Simulation summary

With DFT-r2SCAN, we obtain for Y2Ru2Sn2C (C2/m) an avg. Im ε_inter for λ from 800 to 2500 nm of 25.
With DFT-r2SCAN, we obtain for Fe5Al (C2/m) a PDOS(E_F) of iron 3d orbitals per eV per atom of Fe of 0.45 and a PDOS(E_F) of aluminum 3p orbitals per eV per atom of Al of 0.21.
Calculations on Au2Zn2Al (Cmc21) with DFT-r2SCAN yield an unscreened plasma energy of the conduction electrons of 5.88 eV, a smallest eigenvalue of the unscreened plasma frequency tensor of 4.29 eV, a position of the lowest plasmon resonance of 12.85 eV, a −ε_1/ε_2 at 633 nm of 0.58, a solar absorptance of an opaque sample of 28 % and a daylight transmission at 10 nm thickness of 22 %.
Calculations on BaAgAuSiTe4 (C2) with r2SCAN shifted to the HSE06 gap + SOC yield a refractive index n along [010] at λ = 589 nm of 3.36, a real part of the refractive index at 589 nm with the electric field 60° off the a axis of 3.65 and a RI at 589 nm (18° from the c axis) of 3.82.